DFT results

PET-OMat-S (machine-learned potential) gives Mo4CoGaSe5S3 (space group Cm) a ΔE_f of -0.50 eV/atom.